First-principles data

[DFT (PBEsol)] Co (space group Fm-3m, #225), solute In on the (111) surface, unreconstructed vicinal (332) surface, close-packed B-type steps (triangular microfacet), terrace width 11.3 Å, In adatom in an fcc hollow site on the terrace, one per 7.3 Å of step length (remark: converged only to about 0.04 eV): work function change relative to the clean surface = -0.49 eV
[r2SCAN+rVV10] amorphous phase of GeO2, one H2O molecule, most favorable site in one cell, center to nearest glass atom 2.35 Å before insertion, shortest contact after insertion 1.74 Å for H–O, no thermal motion (remark: a learned potential made the glass): ω_harm of the guest (highest mode, fixed host) = 3370 cm⁻¹, 2nd highest harmonic normal-mode frequency of the gas species with the glass network fixed = 3320 cm⁻¹, harmonic vibrational frequency of the guest's 3rd highest mode with the glass atoms frozen = 1630 cm⁻¹, 4th highest harmonic normal-mode frequency of the gas species with the glass network fixed = 970 cm⁻¹, 5th highest harmonic normal-mode frequency of the gas species with the glass network fixed = 840 cm⁻¹, 6th highest harmonic normal-mode frequency of the gas species with the glass network fixed = 530 cm⁻¹
[ωB97X-D3(BJ)] SiCl(CH3)3 + OH → SiCl(CH2)(CH3)2 + H2O TS (abstraction, gas phase), reaction path with spin multiplicity 2: absolute frequency of the imaginary mode = 1167 cm⁻¹, net charge of the first reactant fragment from Hirshfeld population analysis = 0.10 e, sum of atomic spin populations over the first reactant = 0.39
[rev-vdW-DF2] a single Ge adatom on bare ZrN(100) (remark: not checked against measurements; the program warned about an electronic state): adsorption energy relative to the free atom (negative = bound) = -4.129 eV
[DFT-LDA] parallel bilayer of GaSe-type AlTe sliding from AbbA BccB to AbbA CaaC stacking, stacking written from the bottom layer up, anion sites capitalized (remark: the same calculation in r2SCAN+rVV10 missed its lab check): shear domain wall thickness in the FK model = 3.84 nm
[r2SCAN+rVV10] a shorted capacitor of polar (Pca21) ZrO2 (001) between Mo(110) electrodes, 8 cation planes thick, bcc Mo strained to fit the film, abrupt single-domain model, polarization counted from cubic fluorite, with 1/2 N added for each outermost cation at its top interface, polarized away from the top interface, at the interface that the polarization points away from (remark: not checked against measurements): 2D density of N(film)···Mo(electrode) close contacts = 11.3 per nm², shortest N(film)–Mo(electrode) distance = 2.05 Å, mean contact distance between the film's nitrogen and the electrode's molybdenum atoms = 2.14 Å, 2D density of O(film)···Mo(electrode) close contacts = 20.0 per nm², shortest O(film)–Mo(electrode) distance = 2.05 Å, mean contact distance between the film's oxygen and the electrode's molybdenum atoms = 2.16 Å
[HSE06 (partly with r2SCAN force constants) + T-matrix and Boltzmann transport] zinc-blende GaP (space group F-43m, #216), substitutional Cr on the Ga site, q = -1, S = 4/2, without phonon–carrier scattering, n_def = 1×10²⁰ cm⁻³ (remark: the same calculation in r2SCAN missed its lab check on dopants that give free carriers; the defect's scattering is probably a little low; leaves out scattering by the defect's spin or reorientation; rough, as its electronic state depends on the k-points): lattice thermal conductivity (T = 300 K, boundary mean free path Λb = 20 nm) = 6.41 W/m-K, lattice thermal conductivity (T = 300 K, boundary mean free path Λb = 100 nm) = 12.7 W/m-K, lattice thermal conductivity (T = 300 K, boundary mean free path Λb = 1000 nm) = 19.4 W/m-K
[r2SCAN-D4//ωB97X-D3(BJ)] gas-phase ligand exchange AlH(CH3CH(CH3)O)(CH3) + AlH3 → AlH2(CH3CH(CH3)O) + AlH2(CH3) (remark: not checked against measurements): H(products) − H(reactants) at 298 K = 2.6 kJ/mol
[r2SCAN+rVV10] β-Si3N4(10-10) covered with NH2 (4.5 nm⁻²) and NH (4.5 nm⁻²), band of the N-H stretch of weakly hydrogen-bonded NH bonded to two Si (3 modes per cell) at the reacting site after the step N-H* + HfCl4 → N-HfCl3* + HCl, lateral cell size 1.3 nm² (remark: such values missed their lab check in r2SCAN+rVV10; the product may have lower forms; rough for a hydrogen-bonded group): fundamental frequency in the Morse oscillator model = 3321 cm⁻¹
[r2SCAN meta-GGA] a-InGaZnO (In:Ga:Zn = 1:3:2), O atom (bonded to 2 Ga and 1 Zn; 2.84 Å from the defect) at interstitial H (charge +1; as a hydroxyl; nearest metals Zn at 2.3 Å, Ga at 2.3 Å, Zn at 2.8 Å, Ga at 2.9 Å and Ga at 3.0 Å) (remark: not checked against measurements; a learned potential made the glass; includes a lasting rearrangement of the glass; without the cell's charged background, about 0.2 eV higher per unit of positive charge; with the core hole its sign may differ): initial-state chemical shift of the O 1s binding energy from its mean in the defect-free film = 0.89 eV, O 1s binding energy shift without final-state effects, relative to the same atom in the absence of the defect = 0.04 eV
[HSE06 on r2SCAN geometries] a-InGaZnO4 (cooling rate 3 K/ps), O atom (bonded to 1 In, 1 Ga and 2 Zn; 3.83 Å from the defect) at interstitial H (charge -1; as a hydroxyl; nearest metals Ga at 2.4 Å, Ga at 2.4 Å, Zn at 2.6 Å, Ga at 3.2 Å and Ga at 3.3 Å) (remark: such values missed their lab check; a learned potential made the glass; it may ionize in a larger cell; metals trap two of the electrons, and in HSE06 such forms are almost never as stable as charge +1; the sign means little, as η is near 1): oxygen-17 quadrupolar coupling C_Q = 1.54 MHz
[CCSD(T)//ωB97X-D3(BJ)] gas-phase dissociative ionization e⁻ + ZrCl3(OEt) → ZrCl2(OEt) + Cl⁺ + 2 e⁻ (remark: not checked against measurements): thermochemical threshold at 0 K = 17.90 eV